| formula | case | theory | remark | ¹⁷O isotropic hyperfine coupling constant [MHz] | smallest-magnitude principal value of the ¹⁷O hyperfine tensor [MHz] | principal value of A(¹⁷O) with the second-largest magnitude [MHz] | largest-magnitude ¹⁷O A-tensor principal component [MHz] |
|---|---|---|---|---|---|---|---|
| non-crystalline In–Ga–Zn oxide with [In]:[Ga]:[Zn] = 5:1:6 | O atom (neighbours Zn at 2.00 Å (which has 4 O), In at 2.11 Å (5 O), In at 2.17 Å (5 O), In at 2.26 Å (4 O); 2.55 Å from the defect) at an O vacancy holding one H (charge 0; as H on metal; the missing O was bonded to 2 In and 2 Zn; nearest metals In at 1.8 Å, In at 2.0 Å, In at 2.5 Å, Zn at 2.5 Å and Zn at 2.8 Å) | r2SCAN | not checked against measurements; a learned potential made the glass; it may ionize in a larger cell; this form is never the stable one in HSE06 | -39.1 | -30.4 | -30.8 | -56.1 |